DFT results

cubic aluminum arsenide, carbon at the arsenic position, q = -1, point group Td | r²SCAN | mean bond length d_C–Al from the defect C to its 4 nearest Al atoms (64-atom host supercell, 1×1×1 k-mesh): 2.028 Å | total spin moment m_spin: 0 μ_B